Simulation summary

Cs4BeP2 in R-3m by DFT (r2SCAN) => bulk modulus 15 GPa
Ga3Al2N2Sb3 in Cm by DFT (r2SCAN) => volume 20 Å³/atom
Ti4AuC2Sb in P-6m2, (11-20) surface, 7.8 Å film by hybrid DFT (HSE06) => computed band gap 0.0 eV
Mg3Y3RhAgCu in P3, neutral N interstitial, 27-atom cell, from the pure elements by DFT (r2SCAN) => formation energy -2.1 eV